Simulation summary

Q: What does r2SCAN+rVV10 give for wurtzite GaN with Gd on 16.7% of the cation sites ((0001) film at -2% biaxial strain, one quasi-random Ga40Gd8N48 cell)?
A: The ECN(Ga) is 4.0, the average length of bonds to Ga is 1.944 Å, the ECN(Gd) is 4.0, the average length of bonds to Gd is 2.227 Å, the ECN(N) is 3.7 and the average length of bonds to N is 1.961 Å.

Task: estimate the r2SCAN+rVV10 result for Sc-doped wurtzite GaN with Sc on 8.33% of cation sites ((0001) film at -3% biaxial strain, one quasi-random Ga44Sc4N48 cell).
Answer: ECN(Ga) 4.0, average length of bonds to Ga 1.921 Å, ECN(Sc) 4.0, average length of bonds to Sc 2.034 Å, ECN(N) 4.0 and average length of bonds to N 1.928 Å

Q: What does r2SCAN+rVV10 give for La-doped zinc-blende Ga0.75Sc0.25N (16.7% of cations replaced) (stress-free, one quasi-random Ga28Sc12La8N48 cell)?
A: The ECN(Ga) is 4.0, the average length of bonds to Ga is 1.977 Å, the ECN(Sc) is 3.9, the average length of bonds to Sc is 2.083 Å, the ECN(La) is 3.9 and the average length of bonds to La is 2.365 Å.

Task: estimate the r2SCAN+rVV10 result for wurtzite GaN co-doped with Li (12.5% of cation sites) and Ta (12.5% of cation sites) (stress-free, one quasi-random Ga36Li6Ta6N48 cell).
Answer: ECN(Ga) 3.8, average length of bonds to Ga 1.939 Å, ECN(Ta) 3.9, average length of bonds to Ta 1.959 Å, ECN(Li) 3.7 and average length of bonds to Li 2.018 Å

Q: What does r2SCAN+rVV10 give for cubic rocksalt (B1) GaN with zinc and hafnium substituting 25% and 25% of the cations, respectively (stress-free, one quasi-random Ga24Zn12Hf12N48 cell)?
A: The ECN(Ga) is 5.7, the average length of bonds to Ga is 2.122 Å, the ECN(Hf) is 5.9, the average length of bonds to Hf is 2.177 Å, the ECN(Zn) is 5.7 and the average length of bonds to Zn is 2.214 Å.

Q: What does r2SCAN+rVV10 give for Gd-doped wurtzite Ga0.75Sc0.25N with Gd on 16.7% of cation sites (stress-free, one quasi-random Ga28Sc12Gd8N48 cell)?
A: The ECN(Ga) is 3.9, the average length of bonds to Ga is 1.970 Å, the ECN(Gd) is 4.1, the average length of bonds to Gd is 2.253 Å, the ECN(Sc) is 4.0 and the average length of bonds to Sc is 2.097 Å.

Q: What does r2SCAN+rVV10 give for Hf0.5Zr0.5O2:Ga (6.25 cat%) in the monoclinic P21/c phase with compensating V_O on 1.56% of sites (clamped to the polar phase's (001) plane at -2% biaxial strain, in its own lowest orientation, one quasi-random Hf15Zr15Ga2O63 cell)?
A: The ECN(Ga) is 5.3, the average length of bonds to Ga is 1.984 Å, the ECN(Hf) is 6.6, the average length of bonds to Hf is 2.108 Å, the ECN(Zr) is 6.5 and the average length of bonds to Zr is 2.115 Å.

Q: What does r2SCAN+rVV10 give for layered hexagonal GaN alloyed with Lu (16.7% of the cation sublattice), flat layers imposed (clamped to the wurtzite phase's (0001) plane at +1% biaxial strain, one quasi-random Ga40Lu8N48 cell)?
A: The ECN(Ga) is 3.1, the average length of bonds to Ga is 1.879 Å, the ECN(Lu) is 4.3, the average length of bonds to Lu is 2.147 Å, the ECN(N) is 3.0 and the average length of bonds to N is 1.900 Å.

Q: What does r2SCAN+rVV10 give for zinc blende GaN co-doped with 16.7% Zn and 16.7% Ti on the cation sites (stress-free, one quasi-random Ga32Zn8Ti8N48 cell)?
A: The ECN(Ga) is 4.0, the average length of bonds to Ga is 1.945 Å, the ECN(Ti) is 4.0, the average length of bonds to Ti is 1.923 Å, the ECN(Zn) is 3.9 and the average length of bonds to Zn is 2.020 Å.

Task: estimate the r2SCAN+rVV10 result for monoclinic (P21/c) Hf0.5Zr0.5O2 with Ga on 12.5% of the cation sites and compensating vacancies on 3.12% of the O sites (clamped to the polar phase's (001) plane at +2% biaxial strain, in its own lowest orientation, one quasi-random Hf14Zr14Ga4O62 cell).
Answer: ECN(Ga) 4.9, average length of bonds to Ga 1.954 Å, ECN(Hf) 6.5, average length of bonds to Hf 2.120 Å, ECN(Zr) 6.3 and average length of bonds to Zr 2.125 Å

Task: estimate the r2SCAN+rVV10 result for zinc blende GaN co-doped with 25% Mg and 25% Hf on the cation sites (stress-free, one quasi-random Ga24Mg12Hf12N48 cell).
Answer: ECN(Ga) 3.9, average length of bonds to Ga 1.963 Å, ECN(Hf) 4.0, average length of bonds to Hf 2.042 Å, ECN(Mg) 3.9 and average length of bonds to Mg 2.074 Å

Q: What does r2SCAN+rVV10 give for layered hexagonal GaN alloyed with Sc (33.3% of the cation sublattice), flat layers imposed (clamped to the wurtzite phase's (0001) plane at 0% biaxial strain, one quasi-random Ga32Sc16N48 cell)?
A: The ECN(Ga) is 3.1, the average length of bonds to Ga is 1.870 Å, the ECN(Sc) is 4.0, the average length of bonds to Sc is 2.047 Å, the ECN(N) is 3.2 and the average length of bonds to N is 1.916 Å.